Simulation summary

formula, space group, system, functional, remark, result
orthorhombic LaInO3, Pnma, "Si substituting for In, 1 in 8", r2SCAN meta-GGA, -, a-axis length 5.898 Å; unit cell dimension b 8.209 Å; c-axis lattice parameter 5.716 Å; average bond length at the dopant site (6 nearest neighbors) 1.855 Å; ΔV/V (per-atom volumes) -1.710 %
Ag2Al2Se3S, C2, -, HSE06 hybrid DFT, -, D_calc 4.694 g/cm3; average nearest-neighbor distance ⟨dNN⟩ 2.391 Å; a-axis length 12.25 Å; unit cell dimension b 5.975 Å; c-axis lattice parameter 5.902 Å; cell angle beta (conventional cell) 118.0 °
TiSiC2, P-4m2, "(100) surface, 11.1 Å film", MS-PBEl, -, ionization potential 4.23 eV
Zr7C3N4, C2/m, "point defect P_N (site 1 of 2), site fraction 1/12", DFT (PBEsol), -, electronic DOS in a window of about ±0.4 eV centered on the Fermi energy 0.264 states/eV per atom
Rh2CoAl, Fm-3m, "(110) surface plane, 4.2 Å slab", r2SCAN meta-GGA, -, average nearest-neighbor distance ⟨dNN⟩ 2.485 Å; slab thickness d between the centres of the outermost atoms 2.181 Å; shortest interatomic contact 2.473 Å
ZrMoO4, I41/amd, "point defect Ti_Zr, site fraction 1/4", r2SCAN meta-GGA, -, computed largest eigenvalue gap in the neighborhood of the Fermi level 0.715 eV; computed energy gap between occupied and unoccupied states 0.715 eV
TaVB3, Cmcm, "(001) surface, 9.1 Å film", r2SCAN meta-GGA, -, electronic DOS in a window of about ±0.2 eV centered on the Fermi energy 0.280 states/eV per atom
Mg2Pt5Sb, Pbam, "point defect V_Sb[0], simulation box of 32 atoms", DFT (PBEsol), -, electronic DOS in a window of about ±0.4 eV centered on the Fermi energy 0.328 states/eV per atom
Ga2AlN2P, P63mc, "point defect V_N[0] (next to 1 Al and 3 Ga), simulation box of 36 atoms", DFT (PBEsol), -, electronic DOS in a window of about ±0.4 eV centered on the Fermi energy 0.129 states/eV per atom
V2FeGa, Ama2, "point defect Fe_V[0] (site 1 of 2), simulation box of 32 atoms", r2SCAN meta-GGA, -, average outward displacement of the defect's nearest neighbors -0.009 Å; maximum displacement of a host atom from its unrelaxed position 0.057 Å
ordered InAs0.2Sb0.8, I-4, "(100) surface plane, 20.3 Å slab", WC, doubtful: it includes the strain energy of another functional's geometry, surface energy σ 0.59 J/m^2
ordered Ge0.5Si0.5O2, I-4, "point defect Ga_Ge, site fraction 1/5", r2SCAN meta-GGA, -, a-axis length 4.970 Å; c-axis lattice parameter 7.560 Å; average bond length at the dopant site (4 nearest neighbors) 1.816 Å; ΔV/V (per-atom volumes) 2.001 %